{"formula": "Ti5Al2C2N", "sg": "R-3m, #166", "case": "V_N^× center, periodic cell with 40 atoms", "xc": "PBEsol", "DOS within ~0.4 eV of EF [states/eV per atom]": 0.462}
{"formula": "Ti3Nb3Al10", "sg": "Cmmm, #65", "xc": "HSE06", "DOS within ~0.4 eV of EF [states/eV per atom]": 0.356}
{"formula": "Sc2ZrO", "sg": "Cmmm, #65", "xc": "HSE06", "DOS within ~0.4 eV of EF [states/eV per atom]": 0.653}
{"formula": "Zr5Mo", "sg": "P4/mmm, #123", "xc": "r2SCAN+rVV10", "DOS within ~0.4 eV of EF [states/eV per atom]": 1.409}
{"formula": "LuPtAl", "sg": "Pnma", "xc": "HSE06", "DOS within ~0.4 eV of EF [states/eV per atom]": 0.346}
{"formula": "Fe4IrCoSi2", "sg": "P-4m2", "case": "neutral Co-on-Ir antisite, 32-atom cell", "xc": "HSE06", "DOS within ~0.4 eV of EF [states/eV per atom]": 0.276, "spin polarization near the Fermi level [%]": 2.74, "net magnetic moment of the simulation cell (spin only) [Bohr magnetons]": 48.07, "highest spin moment of any atom [Bohr magnetons]": 3.169}
{"formula": "NaBa2Ta3O9", "sg": "P-3m1, #164", "case": "V_Ta^× center (site 1 of 2), periodic cell with 30 atoms", "xc": "rev-vdW-DF2", "DOS within ~0.4 eV of EF [states/eV per atom]": 0.436}
{"formula": "Zr2TiCN2", "sg": "P3m1, #156", "xc": "MGGAC", "DOS within ~0.4 eV of EF [states/eV per atom]": 0.304}
{"formula": "TiCu2Al", "sg": "Fm-3m, #225", "case": "Pt_Cu center, sublattice concentration 1/16", "xc": "HSE06", "DOS within ~0.4 eV of EF [states/eV per atom]": 0.278}
{"formula": "ordered Hf0.5Ti0.5As0.5P0.5", "sg": "P-6m2, #187", "case": "Na_Hf center, sublattice concentration 1/8", "xc": "SG4", "DOS within ~0.4 eV of EF [states/eV per atom]": 0.421}
{"formula": "YRh2GaSi", "sg": "P4/nmm, #129", "xc": "PBEsol", "DOS within ~0.4 eV of EF [states/eV per atom]": 0.567}
{"formula": "Pt12GaSn3", "sg": "P4/mmm, #123", "case": "Au_Pt center (site 2 of 5), sublattice concentration 1/24", "xc": "r2SCAN+rVV10+SOC", "DOS within ~0.4 eV of EF [states/eV per atom]": 0.333}